Computed values

At the HISS level, the arsenic vacancy (V_As) close to the interface of indium-terminated InAs(001) with HfO₂ (d = 1.9 Å from interface 1 on the InAs side, upper InAs (001) face with cation termination contacting HfO₂, 4×In coordination) (remark: one site in one model; not converged with the cell's size; the same calculation in HSE06 missed its lab check) shows a transition level above valence band of InAs (+3/+1) of 0.34 eV.
At the DFT-HSE06 level, an As vacancy near the interface of Al2O3 on In-terminated InAs(001) (8.2 Å into the InAs from interface 2, the lower cation-terminated (001) face of InAs against Al2O3, at a site bonded to 4 In) (remark: one site in one model; one charge is only metastable; this method missed its lab check) shows a transition level above valence band of InAs (+1/0) of 0.74 eV, a transition level below conduction band of InAs (+1/0) of -0.49 eV, a transition level above valence band of amorphous Al2O3 (+1/0) of 2.54 eV, a transition level below conduction band of amorphous Al2O3 (+1/0) of 2.90 eV, a transition level above valence band of InAs (+1/-1) of 0.63 eV and a transition level below conduction band of InAs (+1/-1) of -0.39 eV.